Task: estimate the r2SCAN with spin–orbit coupling result for free carriers (electrons) in monoclinic molybdenum tetraphosphide (C2/c) (remark: The undoped crystal's own electrons and holes change the coefficient by 10 μV/K or more up to 10²⁰ per cm³ at 300 K, up to 10²⁰ at 600 K and up to 10²¹ at 900 K, and the second set's often at heavier doping and lower temperature too. Those values hang on the overlap, and on giving electrons and holes the same relaxation time. r2SCAN can close a real gap. HSE06 gives these bands a gap of 0.03 eV).
Answer: Seebeck coefficient at 600 K (doping 1e+18 per cm³) -19 μV/K, Seebeck coefficient at 600 K (doping 1e+19 per cm³) -20 μV/K, Seebeck coefficient at 600 K (doping 1e+20 per cm³) -35 μV/K and Seebeck coefficient at 600 K (doping 1e+21 per cm³) -60 μV/K

Task: estimate the HSE06 with spin–orbit coupling result for hole-type charge carriers in tetragonal lead(IV) sulfide (I4/mcm).
Answer: Seebeck coefficient at 600 K (doping 1e+18 per cm³) 110 μV/K, Seebeck coefficient at 600 K (doping 1e+19 per cm³) 171 μV/K and Seebeck coefficient at 600 K (doping 1e+20 per cm³) 56 μV/K

Q: What does HSE06 with spin–orbit coupling give for electrons in Ba2SnTe2S2 (P21/m)?
A: The Seebeck coefficient at 600 K (doping 1e+18 per cm³) is -512 μV/K, the Seebeck coefficient at 600 K (doping 1e+19 per cm³) is -317 μV/K, the Seebeck coefficient at 600 K (doping 1e+20 per cm³) is -145 μV/K and the Seebeck coefficient at 600 K (doping 1e+21 per cm³) is -60 μV/K.

Task: estimate the r2SCAN with spin–orbit coupling result for hole-type charge carriers in triclinic Ba₃Sb₂O₆ (P1̄) (remark: The holes are so heavy that they may hop rather than move in bands, which the calculation assumes).
Answer: Seebeck coefficient at 600 K (doping 1e+18 per cm³) 696 μV/K, Seebeck coefficient at 600 K (doping 1e+19 per cm³) 497 μV/K, Seebeck coefficient at 600 K (doping 1e+20 per cm³) 297 μV/K and Seebeck coefficient at 600 K (doping 1e+21 per cm³) 79 μV/K

Q: What does HSE06 with spin–orbit coupling give for free carriers (electrons) in monoclinic AgAlP₂Se₆ (C2)?
A: The Seebeck coefficient at 600 K (doping 1e+18 per cm³) is -427 μV/K, the Seebeck coefficient at 600 K (doping 1e+19 per cm³) is -238 μV/K, the Seebeck coefficient at 600 K (doping 1e+20 per cm³) is -112 μV/K and the Seebeck coefficient at 600 K (doping 1e+21 per cm³) is -92 μV/K.

Q: What does r2SCAN with spin–orbit coupling give for free carriers (electrons) in tetragonal HfZr₂Pt₄Sb₄ (I4̄2m) (remark: The undoped crystal's own electrons and holes change the coefficient by 10 μV/K or more up to 10¹⁸ per cm³ at 900 K, and the second set's often at heavier doping and lower temperature too. Those values hang on the gap, and on giving electrons and holes the same relaxation time. HSE06 gives these bands a gap of 1.15 eV)?
A: The Seebeck coefficient at 600 K (doping 1e+18 per cm³) is -500 μV/K, the Seebeck coefficient at 600 K (doping 1e+19 per cm³) is -309 μV/K, the Seebeck coefficient at 600 K (doping 1e+20 per cm³) is -164 μV/K and the Seebeck coefficient at 600 K (doping 1e+21 per cm³) is -97 μV/K.

Task: estimate the HSE06 with spin–orbit coupling result for hole-type charge carriers in rhombohedral zinc nitrate (R3̄) (remark: The holes are so heavy that they may hop rather than move in bands, which the calculation assumes).
Answer: Seebeck coefficient at 600 K (doping 1e+18 per cm³) 820 μV/K, Seebeck coefficient at 600 K (doping 1e+19 per cm³) 622 μV/K, Seebeck coefficient at 600 K (doping 1e+20 per cm³) 423 μV/K and Seebeck coefficient at 600 K (doping 1e+21 per cm³) 224 μV/K

Task: estimate the r2SCAN with spin–orbit coupling result for hole-type charge carriers in glauberite (sodium calcium sulfate) (remark: The holes are so heavy that they may hop rather than move in bands, which the calculation assumes).
Answer: Seebeck coefficient at 600 K (doping 1e+18 per cm³) 816 μV/K, Seebeck coefficient at 600 K (doping 1e+19 per cm³) 617 μV/K, Seebeck coefficient at 600 K (doping 1e+20 per cm³) 419 μV/K and Seebeck coefficient at 600 K (doping 1e+21 per cm³) 220 μV/K

Task: estimate the r2SCAN with spin–orbit coupling result for free carriers (electrons) in orthorhombic Rb₂MgH₄ (Pnma).
Answer: Seebeck coefficient at 600 K (doping 1e+18 per cm³) -649 μV/K, Seebeck coefficient at 600 K (doping 1e+19 per cm³) -450 μV/K, Seebeck coefficient at 600 K (doping 1e+20 per cm³) -253 μV/K and Seebeck coefficient at 600 K (doping 1e+21 per cm³) -74 μV/K

Q: What does r2SCAN with spin–orbit coupling give for electrons in YSc2N3 (P-3m1) (remark: The undoped crystal's own electrons and holes change the coefficient by 10 μV/K or more up to 10¹⁹ per cm³ at 600 K and up to 10¹⁹ at 900 K, and the second set's often at heavier doping and lower temperature too. Those values hang on the gap, and on giving electrons and holes the same relaxation time. r2SCAN usually makes a gap too narrow. HSE06 gives these bands a gap of 0.91 eV)?
A: The Seebeck coefficient at 600 K (doping 1e+18 per cm³) is -256 μV/K, the Seebeck coefficient at 600 K (doping 1e+19 per cm³) is -328 μV/K, the Seebeck coefficient at 600 K (doping 1e+20 per cm³) is -159 μV/K and the Seebeck coefficient at 600 K (doping 1e+21 per cm³) is -47 μV/K.

Task: estimate the r2SCAN with spin–orbit coupling result for hole-type charge carriers in rhombohedral PrAlH₆ (R3̄m).
Answer: Seebeck coefficient at 600 K (doping 1e+18 per cm³) 690 μV/K, Seebeck coefficient at 600 K (doping 1e+19 per cm³) 492 μV/K, Seebeck coefficient at 600 K (doping 1e+20 per cm³) 298 μV/K and Seebeck coefficient at 600 K (doping 1e+21 per cm³) 139 μV/K

Q: What does HSE06 with spin–orbit coupling give for electrons in BaLaCuS3 (Pnma)?
A: The Seebeck coefficient at 600 K (doping 1e+18 per cm³) is -556 μV/K, the Seebeck coefficient at 600 K (doping 1e+19 per cm³) is -359 μV/K, the Seebeck coefficient at 600 K (doping 1e+20 per cm³) is -170 μV/K and the Seebeck coefficient at 600 K (doping 1e+21 per cm³) is -37 μV/K.

Q: What does HSE06 with spin–orbit coupling give for free carriers (electrons) in tetragonal ReGaSi (P4/nmm)?
A: The Seebeck coefficient at 600 K (doping 1e+18 per cm³) is -584 μV/K, the Seebeck coefficient at 600 K (doping 1e+19 per cm³) is -437 μV/K, the Seebeck coefficient at 600 K (doping 1e+20 per cm³) is -247 μV/K and the Seebeck coefficient at 600 K (doping 1e+21 per cm³) is -95 μV/K.

Task: estimate the r2SCAN with spin–orbit coupling result for free carriers (electrons) in tetragonal SmIrSi₃ (I4mm) (remark: The undoped crystal's own electrons and holes change the coefficient by 10 μV/K or more up to 10²¹ per cm³ at 300 K, up to 10²¹ at 600 K and up to 10²¹ at 900 K, and the second set's often at heavier doping and lower temperature too. Those values, of which some even have their sign reversed, hang on the overlap, and on giving electrons and holes the same relaxation time. In the DFT code and without spin-orbit coupling, HSE06 gives these bands no gap).
Answer: Seebeck coefficient at 600 K (doping 1e+18 per cm³) 4 μV/K, Seebeck coefficient at 600 K (doping 1e+19 per cm³) 4 μV/K, Seebeck coefficient at 600 K (doping 1e+20 per cm³) 4 μV/K and Seebeck coefficient at 600 K (doping 1e+21 per cm³) 2 μV/K

Task: estimate the r2SCAN with spin–orbit coupling result for free carriers (electrons) in monoclinic Mg₂Ge₂As₃P (C2).
Answer: Seebeck coefficient at 600 K (doping 1e+18 per cm³) -628 μV/K, Seebeck coefficient at 600 K (doping 1e+19 per cm³) -435 μV/K, Seebeck coefficient at 600 K (doping 1e+20 per cm³) -262 μV/K and Seebeck coefficient at 600 K (doping 1e+21 per cm³) -118 μV/K

Task: estimate the HSE06 with spin–orbit coupling result for free carriers (electrons) in orthorhombic Ca₄MgS₅ (Immm).
Answer: Seebeck coefficient at 600 K (doping 1e+18 per cm³) -588 μV/K, Seebeck coefficient at 600 K (doping 1e+19 per cm³) -391 μV/K, Seebeck coefficient at 600 K (doping 1e+20 per cm³) -201 μV/K and Seebeck coefficient at 600 K (doping 1e+21 per cm³) -63 μV/K